Simulation summary

At the r2SCAN+U+rVV10 level, rhombohedral Ni2Ge(BO3)2 in #148 (remark: has imaginary modes; without LO-TO splitting) shows a top optical phonon of 1181 cm⁻¹.
At the HSE06 with spin–orbit coupling level, electrons in vacancy-ordered double perovskite Cs2PtBr6 in Fm-3m shows a Seebeck coefficient at 600 K (doping 1e+18 per cm³) of -600 μV/K, a Seebeck coefficient at 600 K (doping 1e+19 per cm³) of -402 μV/K, a Seebeck coefficient at 600 K (doping 1e+20 per cm³) of -212 μV/K and a Seebeck coefficient at 600 K (doping 1e+21 per cm³) of -64 μV/K.
At the r2SCAN meta-GGA level, NZP-type BaZr4(PO4)6 shows an energy above hull of 0.0 meV/atom, a cohesive energy of 6.27 eV/atom and a density of 3.40 g/cm³.
According to r2SCAN+rVV10, monoclinic C12H14CuN4O5 in #5 has a mean phonon frequency (Cu) of 206 cm-1, a mean phonon frequency (C) of 883 cm-1, a mean phonon frequency (O) of 467 cm-1, a mean phonon frequency (N) of 696 cm-1 and a mean phonon frequency (H) of 1685 cm-1.
According to r2SCAN and r2SCAN+rVV10, GeO in Pmn21 has an electronic permittivity of 6.20, an ionic permittivity of 5.36, a refractive index of 2.49, a birefringence of 0.261, a reflectance below the gap of 0.182 and an electronic polarisability of 4.64 Å³ per formula unit. When GeO (amorphous) is measured, the refractive index is 1.78.
At the r2SCAN meta-GGA level, hexagonal Li3P in #194 (calculated at 300 K) shows a lattice thermal conductivity (a) of 3.7 W/(m K), a lattice thermal conductivity (b) of 3.7 W/(m K) and a lattice thermal conductivity (c) of 3.4 W/(m K).
At the r2SCAN meta-GGA level, trigonal BaMgO2 in #152 shows a refractive indices for light polarised (across c) of 1.837 and a refractive indices for light polarised (along c) of 1.858.
At the r2SCAN meta-GGA level, monoclinic LiNdP4O12 in #15 (calculated at 600 K) shows a cubic forces at classical thermal displacements percent of harmonic of 18, a four phonon percent of heat carrying phonons scattering of 25 and a tunnelling percent of conductivity of 29.